Calculated properties

Task: estimate the DFT-r2SCAN result for NbCo6Ga5 (Cmmm).
Answer: elastic constant C44 102 GPa, elastic constant C55 111 GPa and elastic constant C66 54.7 GPa